Calculated properties

Q: What does ωB97M-V/SMD//B3LYP-D4 with 12 explicit outer waters give for [Sc(H2PO4)2(H2O)4]⁺(aq) (octahedral, singlet, ligand bound by 2 phosphoryl O, protonated at phosphoryl O ×4; ligand, in any protonation state: phosphate)?
A: The total intrinsic atomic orbital charge on the outer waters is 0.64 e.